Computed values

rhombohedral CrP$_{2}$Se$_{6}$ (R3) by r2SCAN+rVV10 -> pressure coefficient of the highest-frequency mode -5.6 cm-1/GPa, γ$_{i}$ of the highest-frequency mode -0.22, lowest mode Grüneisen parameter γ$_{i}$, excluding modes below 50 cm-1 -0.22, bulk modulus B 20 GPa
mazorite (tribarium phosphate) by r2SCAN -> pressure coefficient of the highest-frequency mode 4.7 cm-1/GPa, γ$_{i}$ of the highest-frequency mode 0.36, lowest mode Grüneisen parameter γ$_{i}$, excluding modes below 50 cm-1 0.17, bulk modulus B 80 GPa
orthorhombic intermetallic CaCuIn$_{2}$ (Cmcm) by r2SCAN -> pressure coefficient of the highest-frequency mode 6.5 cm-1/GPa, γ$_{i}$ of the highest-frequency mode 2.00, lowest mode Grüneisen parameter γ$_{i}$, excluding modes below 50 cm-1 1.2, bulk modulus B 57 GPa
cubic strontium hafnium oxide (Pm$\bar{3}$m) by r2SCAN -> pressure coefficient of the highest-frequency mode 7.8 cm-1/GPa, γ$_{i}$ of the highest-frequency mode 2.30, lowest mode Grüneisen parameter γ$_{i}$, excluding modes below 50 cm-1 -2.8, bulk modulus B 174 GPa
LaNi4Si (Cmmm) by r2SCAN -> pressure coefficient of the highest-frequency mode 3.1 cm-1/GPa, γ$_{i}$ of the highest-frequency mode 1.24, lowest mode Grüneisen parameter γ$_{i}$, excluding modes below 50 cm-1 1.19, bulk modulus B 147 GPa
orthorhombic intermetallic TbMgNi (Cmcm) by r2SCAN -> pressure coefficient of the highest-frequency mode 7.3 cm-1/GPa, γ$_{i}$ of the highest-frequency mode 1.86, lowest mode Grüneisen parameter γ$_{i}$, excluding modes below 50 cm-1 0.8, bulk modulus B 59 GPa
YAuSn (P63mc) by r2SCAN -> pressure coefficient of the highest-frequency mode 3.2 cm-1/GPa, γ$_{i}$ of the highest-frequency mode 1.48, lowest mode Grüneisen parameter γ$_{i}$, excluding modes below 50 cm-1 1.48, bulk modulus B 84 GPa
rhombohedral gallium sulfide Ga$_{7}$S$_{10}$ (R32) by r2SCAN -> pressure coefficient of the highest-frequency mode 8.5 cm-1/GPa, γ$_{i}$ of the highest-frequency mode 0.55, lowest mode Grüneisen parameter γ$_{i}$, excluding modes below 50 cm-1 0.09, bulk modulus B 27 GPa
SbSiTe3 (R-3, No. 148) by r2SCAN+rVV10 -> pressure coefficient of the highest-frequency mode 3.4 cm-1/GPa, γ$_{i}$ of the highest-frequency mode 0.15, lowest mode Grüneisen parameter γ$_{i}$, excluding modes below 50 cm-1 0.1, bulk modulus B 22 GPa
tetragonal zirconium fluoride by r2SCAN -> pressure coefficient of the highest-frequency mode 6.8 cm-1/GPa, γ$_{i}$ of the highest-frequency mode 1.15, lowest mode Grüneisen parameter γ$_{i}$, excluding modes below 50 cm-1 -1.1, bulk modulus B 106 GPa
tetragonal silver gallium aluminum selenide Ag$_{3}$Ga$_{2}$AlSe$_{6}$ (I$\bar{4}$) by r2SCAN -> pressure coefficient of the highest-frequency mode 6.6 cm-1/GPa, γ$_{i}$ of the highest-frequency mode 1.07, lowest mode Grüneisen parameter γ$_{i}$, excluding modes below 50 cm-1 -0.3, bulk modulus B 58 GPa
orthorhombic lanthanum nickel oxide La$_{2}$NiO$_{4}$ (Cmce) by r2SCAN+U -> pressure coefficient of the highest-frequency mode 8.5 cm-1/GPa, γ$_{i}$ of the highest-frequency mode 1.71, lowest mode Grüneisen parameter γ$_{i}$, excluding modes below 50 cm-1 -2.3, bulk modulus B 139 GPa
orthorhombic Ti$_{3}$SiO (Cmcm) by r2SCAN -> pressure coefficient of the highest-frequency mode 5.7 cm-1/GPa, γ$_{i}$ of the highest-frequency mode 1.98, lowest mode Grüneisen parameter γ$_{i}$, excluding modes below 50 cm-1 0.72, bulk modulus B 179 GPa
orthorhombic calcium bismuth oxide CaBi$_{2}$O$_{5}$ (Cmcm) by r2SCAN (remark: In frozen waves, with the same functional and other k-points, the mode nearest to the one at 1i cm⁻¹ lies at 33, so that frequency is doubtful) -> pressure coefficient of the highest-frequency mode 7.8 cm-1/GPa, γ$_{i}$ of the highest-frequency mode 1.42, lowest mode Grüneisen parameter γ$_{i}$, excluding modes below 50 cm-1 -1.9, bulk modulus B 104 GPa
cubic calcium iridium silicide Ca$_{3}$Ir$_{4}$Si$_{4}$ (I$\bar{4}$3m) by r2SCAN -> pressure coefficient of the highest-frequency mode 7.1 cm-1/GPa, γ$_{i}$ of the highest-frequency mode 2.19, lowest mode Grüneisen parameter γ$_{i}$, excluding modes below 50 cm-1 1.0, bulk modulus B 144 GPa
orthorhombic Mg$_{2}$(SeO$_{3}$)F$_{2}$ (Pnma) by r2SCAN -> pressure coefficient of the highest-frequency mode 4.6 cm-1/GPa, γ$_{i}$ of the highest-frequency mode 0.41, lowest mode Grüneisen parameter γ$_{i}$, excluding modes below 50 cm-1 0.1, bulk modulus B 77 GPa
Ag6VF12 (R-3) by r2SCAN -> pressure coefficient of the highest-frequency mode -3.0 cm-1/GPa, γ$_{i}$ of the highest-frequency mode -0.24, lowest mode Grüneisen parameter γ$_{i}$, excluding modes below 50 cm-1 -3.33, bulk modulus B 47 GPa
antiperovskite Y$_{3}$SnC by r2SCAN -> pressure coefficient of the highest-frequency mode 7.8 cm-1/GPa, γ$_{i}$ of the highest-frequency mode 1.63, lowest mode Grüneisen parameter γ$_{i}$, excluding modes below 50 cm-1 0.9, bulk modulus B 87 GPa
NiP (Pbca) by r2SCAN -> pressure coefficient of the highest-frequency mode 4.2 cm-1/GPa, γ$_{i}$ of the highest-frequency mode 1.77, lowest mode Grüneisen parameter γ$_{i}$, excluding modes below 50 cm-1 -0.8, bulk modulus B 162 GPa
monoclinic silver magnesium gallium telluride AgMgGaTe$_{3}$ (Cm) by r2SCAN+rVV10 -> pressure coefficient of the highest-frequency mode 9.7 cm-1/GPa, γ$_{i}$ of the highest-frequency mode 1.60, lowest mode Grüneisen parameter γ$_{i}$, excluding modes below 50 cm-1 -1.6, bulk modulus B 44 GPa
monazite-type bismuth(III) arsenate by r2SCAN -> pressure coefficient of the highest-frequency mode 4.7 cm-1/GPa, γ$_{i}$ of the highest-frequency mode 0.46, bulk modulus B 83 GPa
tetragonal yttrium rhodium platinum boride YRh$_{2}$PtB (P4/mmm) by r2SCAN -> pressure coefficient of the highest-frequency mode 5.9 cm-1/GPa, γ$_{i}$ of the highest-frequency mode 2.05, lowest mode Grüneisen parameter γ$_{i}$, excluding modes below 50 cm-1 1.7, bulk modulus B 197 GPa
orthorhombic Ag$_{2}$CdSnTe$_{2}$Se$_{2}$ (Fmm2) by r2SCAN+rVV10 -> pressure coefficient of the highest-frequency mode 5.4 cm-1/GPa, γ$_{i}$ of the highest-frequency mode 1.24, lowest mode Grüneisen parameter γ$_{i}$, excluding modes below 50 cm-1 -1.1, bulk modulus B 48 GPa
orthorhombic Ba$_{3}$GeO (Pnma) by r2SCAN+rVV10 -> pressure coefficient of the highest-frequency mode 10.9 cm-1/GPa, γ$_{i}$ of the highest-frequency mode 1.51, lowest mode Grüneisen parameter γ$_{i}$, excluding modes below 50 cm-1 -0.2, bulk modulus B 42 GPa
TaFeSi (Pnma) by r2SCAN -> pressure coefficient of the highest-frequency mode 2.7 cm-1/GPa, γ$_{i}$ of the highest-frequency mode 1.25, lowest mode Grüneisen parameter γ$_{i}$, excluding modes below 50 cm-1 1.02, bulk modulus B 195 GPa
tetragonal In$_{2}$GeS (I$\bar{4}$2d) by r2SCAN+rVV10 -> pressure coefficient of the highest-frequency mode 7.0 cm-1/GPa, γ$_{i}$ of the highest-frequency mode 1.53, lowest mode Grüneisen parameter γ$_{i}$, excluding modes below 50 cm-1 -0.3, bulk modulus B 54 GPa
orthorhombic intermetallic Mn$_{3}$Pd$_{5}$ (Cmmm) by r2SCAN -> pressure coefficient of the highest-frequency mode 3.1 cm-1/GPa, γ$_{i}$ of the highest-frequency mode 2.08, lowest mode Grüneisen parameter γ$_{i}$, excluding modes below 50 cm-1 1.6, bulk modulus B 149 GPa
hexagonal Zr$_{2}$SbP (P6$_{3}$/mmc) by r2SCAN -> pressure coefficient of the highest-frequency mode 4.7 cm-1/GPa, γ$_{i}$ of the highest-frequency mode 1.52, lowest mode Grüneisen parameter γ$_{i}$, excluding modes below 50 cm-1 1.2, bulk modulus B 120 GPa
trigonal copper scandium chromium oxide Cu$_{2}$ScCrO$_{4}$ (P$\bar{3}$m1) by r2SCAN+U -> pressure coefficient of the highest-frequency mode 5.5 cm-1/GPa, γ$_{i}$ of the highest-frequency mode 1.14, lowest mode Grüneisen parameter γ$_{i}$, excluding modes below 50 cm-1 -3.1, bulk modulus B 153 GPa
LiDyW2O8 (P2/c) by r2SCAN -> pressure coefficient of the highest-frequency mode 4.1 cm-1/GPa, γ$_{i}$ of the highest-frequency mode 0.35, bulk modulus B 80 GPa
AgMnInTe3 (Cm) by r2SCAN+rVV10 -> pressure coefficient of the highest-frequency mode 7.5 cm-1/GPa, γ$_{i}$ of the highest-frequency mode 1.62, lowest mode Grüneisen parameter γ$_{i}$, excluding modes below 50 cm-1 -0.9, bulk modulus B 43 GPa
trigonal BiGeSbO$_{6}$ (P312) by r2SCAN -> pressure coefficient of the highest-frequency mode 4.6 cm-1/GPa, γ$_{i}$ of the highest-frequency mode 1.01, lowest mode Grüneisen parameter γ$_{i}$, excluding modes below 50 cm-1 0.0, bulk modulus B 153 GPa